formula  space group  system  functional  remark  result
CsCl-type nickel monoaluminide  -  -  r²SCAN+rVV10  -  electronic DOS in a window of about ±0.4 eV centered on the Fermi energy 0.418 states/eV per atom
SrAg<sub>2</sub>Si<sub>2</sub> (strontium silver silicide)  #139  neutral Ag antisite on the Si site, 25 atoms/cell  DFT-PBEsol  -  electronic DOS in a window of about ±0.4 eV centered on the Fermi energy 0.327 states/eV per atom
lacunar spinel Mo<sub>4</sub>AlS<sub>8</sub>  #216  W substitutional on Mo, 1 in every 8 substituted  DFT-r2SCAN  -  electronic DOS in a window of about ±0.4 eV centered on the Fermi energy 0.430 states/eV per atom; near-E<sub>F</sub> spin polarization -25.81 %; total magnetic moment per cell 1.991 Bohr magnetons; max. atomic spin moment m<sub>s</sub> 0.270 Bohr magnetons
MgYRh2Sn2  C2/m  -  optB88-vdW  -  electronic DOS in a window of about ±0.4 eV centered on the Fermi energy 0.517 states/eV per atom
intermetallic Ag<sub>5</sub>Al<sub>7</sub>  #10  -  r²SCAN-L  -  electronic DOS in a window of about ±0.4 eV centered on the Fermi energy 0.343 states/eV per atom
ScHf<sub>2</sub>Co<sub>4</sub>Si<sub>4</sub> (scandium hafnium cobalt silicide)  #12  neutral Sc antisite on the Hf site, 33 atoms/cell  DFT-PBEsol  doubtful: it relaxed to a cell whose proportions differ from the given one's by over 8%  electronic DOS in a window of about ±0.4 eV centered on the Fermi energy 0.649 states/eV per atom
intermetallic LaIrZn  #157  -  DFT-PBEsol  -  electronic DOS in a window of about ±0.4 eV centered on the Fermi energy 0.502 states/eV per atom
LaY<sub>5</sub>As<sub>3</sub>P<sub>3</sub>  #8  -  BEEF-vdW  -  electronic DOS in a window of about ±0.4 eV centered on the Fermi energy 0.117 states/eV per atom